Calculated properties

SiBCN (amorphous, 8 at% H, model formula Si₂₈B₂₄N₅₄C₈H₁₀), one CO2 molecule by rev-vdW-DF2 on r2SCAN+rVV10 geometries (remark: not checked against measurements; the glass is a bond-switching model; for the intact gas, which may also react with the glass) -> E_sol (most stable site, vs. free gas, < 0 if bound, median of 5 cells) -0.49 eV
silicon oxycarbide (amorphous, 9 at% C, 0 at% H, model formula Si₄₂C₁₀O₆₄), one HF molecule by rev-vdW-DF2 on r2SCAN+rVV10 geometries (remark: not checked against measurements; the glass is a bond-switching model; for the intact gas, which may also react with the glass) -> E_sol (most stable site, vs. free gas, < 0 if bound, median of 5 cells) -0.49 eV
a-SiCN:H with 21 at.% H (modeled as Si₄₆N₃₂C₂₆H₂₈), one H2 molecule by rev-vdW-DF2 on r2SCAN+rVV10 geometries (remark: not checked against measurements; the glass is a bond-switching model; for the intact gas, which may also react with the glass) -> E_sol (most stable site, vs. free gas, < 0 if bound, median of 5 cells) -0.17 eV
densified vitreous SiO₂, one Ar atom by PBE0-D3(BJ) on r2SCAN+rVV10 geometries (remark: not checked against measurements; the glass is a bond-switching model) -> E_sol (most stable site, vs. free gas, < 0 if bound, median of 5 cells) 0.13 eV
amorphous Si4O5N2, one CH4 molecule by r2SCAN on r2SCAN+rVV10 geometries (remark: not checked against measurements; a learned potential made the glass) -> E_sol (most stable site, vs. free gas, < 0 if bound, median of 5 cells) 0.22 eV
organosilicate glass (SiCOH) with two methyl groups to three Si (modelled as Si27C18O45H54), one CO2 molecule by PBE0-D3(BJ) on r2SCAN+rVV10 geometries (remark: not checked against measurements; the glass is a bond-switching model) -> E_sol (most stable site, vs. free gas, < 0 if bound, median of 5 cells) -0.30 eV
a-C:H with 36 at.% H (modeled as C₉₆H₅₄), one Ne atom by PBE0-D3(BJ) on r2SCAN+rVV10 geometries (remark: not checked against measurements; the glass is a bond-switching model) -> E_sol (most stable site, vs. free gas, < 0 if bound, median of 5 cells) -0.09 eV
sp²-bonded amorphous BN, one N2 molecule by PBE0-D3(BJ) on r2SCAN+rVV10 geometries (remark: not checked against measurements; the glass is a bond-switching model; for the intact gas, which may also react with the glass) -> E_sol (most stable site, vs. free gas, < 0 if bound, median of 5 cells) -0.24 eV
carbon-doped oxide (SiCOH) with one CH3 for every three Si (amorphous Si₃₀C₁₀O₅₅H₃₀ model), one H2 molecule by rev-vdW-DF2 on r2SCAN+rVV10 geometries (remark: not checked against measurements; the glass is a bond-switching model) -> E_sol (most stable site, vs. free gas, < 0 if bound, median of 5 cells) -0.12 eV
phosphorus-doped oxide (PSG) with 1 P per 8 Si (Si₃₂P₄O₇₄ cell), one H2O molecule by r2SCAN on r2SCAN+rVV10 geometries (remark: not checked against measurements; the glass is a bond-switching model) -> E_sol (most stable site, vs. free gas, < 0 if bound, median of 5 cells) -0.40 eV
hydrogenated amorphous silicon, with 10% H (modelled as H12Si108), one Ar atom by r2SCAN+rVV10 (remark: not checked against measurements; a learned potential made the glass) -> E_sol (most stable site, vs. free gas, < 0 if bound, median of 5 cells) 0.08 eV, ZPE-corrected solution energy at the most stable site (relative to the free gas, negative if bound, median of 5 cells) 0.10 eV
hydrogenated amorphous silicon carbonitride (SiCN:H) with 39% H (modelled as Si36N22C28H54), one He atom by rev-vdW-DF2 on r2SCAN+rVV10 geometries (remark: not checked against measurements; the glass is a bond-switching model) -> E_sol (most stable site, vs. free gas, < 0 if bound, median of 5 cells) -0.05 eV
amorphous silicon nitride with 20 at.% incorporated H (SiN:H, simulated as Si₄₄N₆₂H₂₆), one CH4 molecule by PBE0-D3(BJ) on r2SCAN+rVV10 geometries (remark: not checked against measurements; the glass is a bond-switching model) -> E_sol (most stable site, vs. free gas, < 0 if bound, median of 5 cells) 0.20 eV
fluorosilicate glass (SiOF) with 7% F (modelled as Si36F8O68), one Kr atom by r2SCAN on r2SCAN+rVV10 geometries (remark: not checked against measurements; the glass is a bond-switching model) -> E_sol (most stable site, vs. free gas, < 0 if bound, median of 5 cells) -0.06 eV
amorphous ZrSiO4, one He atom by rev-vdW-DF2 on r2SCAN+rVV10 geometries (remark: not checked against measurements; a learned potential made the glass) -> E_sol (most stable site, vs. free gas, < 0 if bound, median of 5 cells) 0.02 eV
SiO₂ (amorphous, Si:OH = 6:1, model formula Si₃₆O₇₅H₆), one Ne atom by r2SCAN on r2SCAN+rVV10 geometries (remark: not checked against measurements; the glass is a bond-switching model) -> E_sol (most stable site, vs. free gas, < 0 if bound, median of 5 cells) -0.07 eV